RPBE//rev-vdW-DF2 predicts that atomic Cl adsorbed on Si-terminated PtSi(011) (axes b < a < c) precovered with 6.3 Cl per nm² (1.58 nm² cell) (remark: the same calculation in rev-vdW-DF2 missed its lab check on clean surfaces; the layer rearranges into a higher form than its reference, and a lower one may exist) has an E_ads (negative if bound) of -1.77 eV and an adsorption energy penalty vs. the clean surface (positive = weaker binding) of 1.72 eV.
HSE06-D3//r2SCAN+rVV10 predicts that ZrCl4 on F-passivated α-Al2O3(0001) with 5.1 terminal and 5.1 bridging F per nm² (adsorbed without dissociation, 0.73/nm²) (remark: not checked against measurements) has an adsorption energy E_ads (negative = exothermic) of -1.21 eV.